Computed values

AlF3, recoiling F atom, α-AlF3 structure, bonded to 2 Al, 176-atom cell at 0 K, kicked about 3° off [10-10], 49° from pointing at a bonded neighbour, on a line that passes 0.3 Å from the F atom 5.0 Å ahead, one trajectory after a recoil of 29.7 eV; r2SCAN molecular dynamics; number of surviving Al vacancies 0.00; number of surviving F vacancies 1; total number of atoms left in interstitial, off-lattice or antisite positions 2; number of atoms that replaced another atom of the same element 2; final PKA displacement 4.3 Å